Computed values

one-shot HSE06 on r2SCAN+rVV10 orbitals and geometries run on unsupported (111) nanosheet comprising 5 cationic layers of orthorhombic Pca21-HfO₂, polar axis: c, adsorbed H₂O: 5 per face, cell area: 45 Å² (remark: not checked against measurements; some molecules are loosely bound and turn easily; sensitive to the arrangement of H) finished: change in ionisation energy from the bare film (from the bulk band edge, mean of both faces) = -0.67 eV
one-shot HSE06 on r2SCAN+rVV10 orbitals and geometries run on a free-standing (100) film of 8 cation layers cut from polar orthorhombic (Pca21) ZrO2, polar axis c, with 2 H2O taken up on each face per 26 Å² cell (remark: not checked against measurements; sensitive to the arrangement of H) finished: change in ionisation energy from the bare film (from the bulk band edge, mean of both faces) = -1.50 eV
one-shot HSE06 on r2SCAN+rVV10 orbitals and geometries run on free-standing (010) slab of monoclinic (P21/c) Hf₀.₅Zr₀.₅O₂ with 6 cation layers, Hf planes alternating with Zr planes, HCl coverage: 2 per 27 Å² cell on each face (remark: not checked against measurements; sensitive to the arrangement of H) finished: change in ionisation energy from the bare film (from the bulk band edge, mean of both faces) = 0.32 eV